Calculated properties

| Compound | Symmetry | Method | Result |
|---|---|---|---|
| Rb3AuHCl | P21/m | r²SCAN + SOC | valence spin splitting 0.00 meV; valence spin splitting coefficient α 0.00 eV Å; conduction spin splitting 0.00 meV; conduction spin splitting coefficient α 0.00 eV Å |
| Li2BaMg(PO4)2 | P-3 | r²SCAN + SOC | valence spin splitting 0.00 meV; valence spin splitting coefficient α 0.00 eV Å; conduction spin splitting 0.00 meV; conduction spin splitting coefficient α 0.00 eV Å |
| PoO2 | Fm-3m | r²SCAN + SOC | valence spin splitting 0.00 meV; valence spin splitting coefficient α 0.00 eV Å; conduction spin splitting 0.00 meV; conduction spin splitting coefficient α 0.00 eV Å |
| La3AuGeS7 | P63 | r²SCAN + SOC | valence spin splitting 10 meV; valence spin splitting coefficient α 0.06 eV Å; conduction spin splitting 0.00 meV |